Simulation summary

[HISS] Zr8Au [I4/mmm], (100) surface, 19.1 Å film: DOS within ~0.2 eV of EF = 0.735 states/eV per atom
[r2SCAN] BaIrRhP2 [I-4m2], neutral vacant Ir site (Va_Ir), cell size N_atoms = 25: DOS within ~0.4 eV of EF = 0.517 states/eV per atom
[HSE06] Sc5In3N8 [P2/m], Ti-for-Sc substitution (Ti_Sc) (site 3 of 4), on 1 of 10 sublattice sites (remark: doubtful: a hybrid seldom loses a moment, so this one has probably kept a false state from its start): calculated largest spacing between adjacent energy levels near the Fermi level = 1.993 eV, calculated HOMO-LUMO energy gap ΔEHL = 0.000 eV, net μ_spin per cell = 0.000 μB, largest local magnetic moment (spin contribution) = 0.000 μB
[r²SCAN+D3(BJ)] In4Te2SeS [R3m], I substituting for Te (site 2 of 2), 1 in 8: a = 4.149 Å, unit cell dimension c = 51.31 Å, average distance from the dopant site to its 3 nearest neighbors = 2.990 Å, change in average atomic volume = 0.505 %